crystal, system, theory, "distance from the As atom to its nearest neighbour, Se (charge +5) [Å]", displacement of the As atom from the lattice site (charge +5) [Å], "distance from the As atom to its nearest neighbour, Sb (charge -1) [Å]", displacement of the As atom from the lattice site (charge -1) [Å]
orthorhombic antimony selenide, "As-for-Se substitution (As_Se), at the 4c position, 5 × Sb at ⟨d⟩ = 3.00 Å", DD-RSH-CAM, 2.38, 2.16, 2.63, 0.08